First-principles data

nickel silicide NiSi2 (space group Fm-3m, #225), Ni-site Ge by r²SCAN + defect scattering theory (remark: not checked against measurements; the real crystal may never be dilute in its defects) -> dilute-limit defect resistivity per at.% 14.4 μΩ cm per at.%
freestanding monolayer h-BN with Cl substituted at the N site by dielectric-dependent range-separated hybrid r²SCAN (remark: such values missed their lab check) -> (2+/1+) thermodynamic transition level above the valence band edge 0.94 eV, Fermi-level position of the +2/+1 charge-state transition, with the vacuum level as zero -6.91 eV, (1+/0) thermodynamic transition level above the valence band edge 1.43 eV, Fermi-level position of the +1/0 charge-state transition, with the vacuum level as zero -6.41 eV, acceptor ionization energy (0/1−) 6.69 eV, Fermi-level position of the 0/-1 charge-state transition, with the vacuum level as zero -1.15 eV